DFT results

## monoclinic KAgLa2Br8 [P2/m]
r²SCAN+rVV10 results
hole eff. mass (2° from [101]): 0.80 m_e
m_h* along b: 33 m_e
m_h* along [10−1]: 36 m_e

## monoclinic La2YRhO6 [P2_1/c]
r2SCAN results
La 5d electron count per atom (filled states): 1.1
La 5d-band center vs. VBM (occupied states): -3.77 eV
La 4f electron count per atom (filled states): 0.2
La 4f-band center vs. VBM (occupied states): -2.78 eV
Y 4d electron count per atom (filled states): 1.2
Y 4d-band center vs. VBM (occupied states): -3.84 eV

## K2YNpSe4 [P2/m]
r²SCAN+rVV10 results
NN Y–Se separation: 2.89 Å
NN Np–Se separation: 2.94 Å
NN K–Se separation: 3.26 Å

## Y3MgPd2CuAl2 [Amm2]
r2SCAN results
E_f: -0.69 eV/atom